Q: What does PBEsol on HSE06 geometries give for Y_i in silicon-I (charge 0, spin 3/2, about Td symmetry, nucleus: Si with 4 Si at 2.35 Å, 9.73 Å from the atom with the most spin, mean of 12 alike) (remark: the ground state is unsure; probably depends on the cell's size; the isotropic part lacks core polarization)?
A: The ²⁹Si isotropic hyperfine coupling constant is -4.17 MHz and the anisotropic part b of the silicon-29 hyperfine interaction (where A∥ = a + 2b) is -0.04 MHz.